1. H/NbN(100) with 15.5 H atoms nm⁻² adsorbed on the originally clean surface, reaction 1/2 H2(g) → H(surface), cell area 0.78 nm²: r²SCAN+rVV10 (remark: not checked against measurements; a rebuilt layer, which a real surface needn't reach) mean reaction energy (from zero up to this coverage) -0.15 eV, mean reaction energy (from 10.3 per nm² up to this coverage) -0.19 eV
2. 4H-SiC(000-1), with one H on each top C atom, after replacing 9.2 H per nm² by Br, reaction H(surface) + 1/2 Br2(g) → Br(surface) + 1/2 H2(g), 0.98 nm² cell: RPBE//r²SCAN+rVV10 (remark: r2SCAN+rVV10 missed its lab check on metals; a rebuilt layer, which a real surface needn't reach; on the hexagonally stacked one of this polytype's two terraces) mean reaction energy (from zero up to this coverage) 1.26 eV
3. H-passivated Ge(111) (one H per top Ge atom) in which 0.8 H/nm² have been swapped for Br, reaction H(surface) + HBr(g) → Br(surface) + H2(g), cell area 1.25 nm²: rev-vdW-DF2//r²SCAN+rVV10 (remark: r2SCAN+rVV10 missed its lab check on metals) mean reaction energy (from zero up to this coverage) -0.96 eV
4. fluorinated m-HfO2(001) [7.6 bridging F nm⁻², 1.9 O nm⁻² → 2 F each], reaction O(surface) + F2(g) → 2 F(surface) + 1/2 O2(g), cell area 1.05 nm²: r²SCAN+rVV10 (remark: not checked against measurements; a rebuilt layer, which a real surface needn't reach; the starting surface has a lower form) mean reaction energy (from zero up to this coverage) -5.11 eV